L12 Ni3Ge ((111)-plane biaxial strain: -4.5%) was studied in CHGNet 0.3.0 (machine-learned potential), where its lowest ω_opt(Γ) (< 0 if imaginary) equals 26.71 1/cm.
BaSrPdAg (Amm2, no. 38) ((001)-plane biaxial strain: +1%) was studied in DFT-PBEsol, where its lowest ω_opt(Γ) (< 0 if imaginary) equals 62.65 1/cm.
Within DFT-HSE06, Sr2H3Br (P-3m1, no. 164) is found to have a lowest ω_opt(Γ) (< 0 if imaginary) of 81.86 1/cm.
K2MgGeTe4 (I-42m, no. 121) (using the K2MgSnTe4 cell parameters) was studied in DFT-HSE06, where its lowest ω_opt(Γ) (< 0 if imaginary) equals 55.26 1/cm.